Calculated properties

Calculations on orthorhombic Ni₄La₃As₄ (Immm) with the RPA on the rivals' mixture (on r2SCAN's orbitals) yield a RPA energy with respect to decomposition products of 7 meV per atom.
Calculations on tetragonal Ti₄N₅ (I4/m) with the RPA on the rivals' mixture (on r2SCAN's orbitals) yield a RPA energy with respect to decomposition products of 79 meV per atom.